Simulation summary

compound	system	theory	remark	E_elec(products) − E_elec(reactants) [eV]	free energy change of the reaction at 200 °C, 1 bar of each gas [eV]	free energy change of the reaction at 300 °C, 1 bar of each gas [eV]	free energy change of the reaction at 400 °C, 1 bar of each gas [eV]
reaction Rh(acac)3(g) + 24 O3(g) → Rh(s) + 15 CO2(g) + 21/2 H2(g) + 24 O2(g)	acac: acetylacetonate	optB88-vdW//rev-vdW-DF2	this method missed its lab check, putting depositions too far uphill	-78.02	-95.49	-98.79	-102.05
reaction Mo(N(CH3)2)4(g) + 3 BH3(g) → Mo(s) + 3 BH2N(CH3)2(g) + HN(CH3)2(g) + H2(g)	-	RPBE//rev-vdW-DF2	this method missed its lab check, putting depositions too far uphill	-6.60	-6.90	-7.01	-7.11
reaction Ru(C6H6)(tmm)(g) + 4 NH3(g) → Ru(s) + C6H6(g) + 4 HCN(g) + 7 H2(g)	tmm: trimethylenemethane	r2SCAN+rVV10//rev-vdW-DF2	this method missed its lab check, putting depositions too far uphill	7.99	1.93	1.00	0.05
formation of solid Ir and gaseous 4 PF₃ + 1/2 CH₄ + 1/4 H₂O from gas-phase IrH(PF₃)₄ + 1/4 CH₃CH₂OH	-	r2SCAN+rVV10//rev-vdW-DF2	this method missed its lab check, putting depositions too far uphill	2.58	-0.27	-0.82	-1.35
reaction Co(Me-amd)2(g) + 4 SiH3Cl(g) → CoSi2(s) + HMe-amd(g) + CH3NCNCH3(g) + 2 SiCl2(g) + 1/2 C2H4(g) + 6 H2(g)	HMe-amd: N,N'-dimethylacetamidine, Me-amd: N,N'-dimethylacetamidinate	r2SCAN+rVV10//rev-vdW-DF2	this method missed its lab check, putting depositions too far uphill	2.32	-1.21	-1.87	-2.53
reaction WOF4(g) + 5/2 Si2H6(g) → WSi2(s) + 2 SiF2(g) + SiO(g) + 15/2 H2(g)	-	r2SCAN+rVV10//rev-vdW-DF2	this method missed its lab check, putting depositions too far uphill	0.46	-3.81	-4.61	-5.42
reaction 3 Rh(acac)(CO)2(g) + 4 SiH3N(CH3)2(g) → Rh3Si4(s) + 4 CH3NCH2(g) + 3 CH3CCH(g) + 3 CH2CO(g) + 6 CO(g) + 13/2 H2(g) + 3 H2O(g)	acac: acetylacetonate	optB88-vdW//rev-vdW-DF2	this method missed its lab check, putting depositions too far uphill	14.25	0.00	-2.61	-5.22
reaction 1/2 [NiCl2]2(g) + 3 SiH4(g) → NiSi2(s) + SiCl2(g) + 6 H2(g)	-	r2SCAN+rVV10//rev-vdW-DF2	this method missed its lab check, putting depositions too far uphill	-1.87	-3.76	-4.10	-4.47
the reaction Ti(CH3CH(CH3)O)4(g) + 2 SiH2I2(g) → TiSi2(s) + 4 CH3C(CH3)O(g) + 2 H2(g) + 4 HI(g)	-	optB88-vdW//rev-vdW-DF2	this method missed its lab check, putting depositions too far uphill	8.49	2.80	1.80	0.79
reaction 25 NiSi(s) + Ni(acac)2(g) → 13 Ni2Si(s) + 2 SiO2(s) + 10 SiC(s) + 7 H2(g)	acac: acetylacetonate	RPBE//rev-vdW-DF2	this method missed its lab check, putting depositions too far uphill	-6.59	-10.59	-11.13	-11.65